DFT results

Task: estimate the GGA-PBE result for TaNbC in No. 156 (under biaxial strain of -3% in the (11-20) plane).
Answer: density of states at the Fermi level 0.284 states/eV per atom, E_strained − E_unstrained 41.82 meV atom⁻¹ and average of the two in-plane principal stresses (tension taken as positive) -16.48 GPa

Q: What does r²SCAN give for TiSiC2 in No. 156?
A: The V/N is 12 Å3/atom.

Task: estimate the RPBE result for Tl9Sb2AsS9 in No. 156.
Answer: effective mass of electrons 0.60 m_0

Task: estimate the HSE06@PBE result for a sheet of BiSbS3 (remark: doubtful).
Answer: E_vac − E_CBM 5.1 eV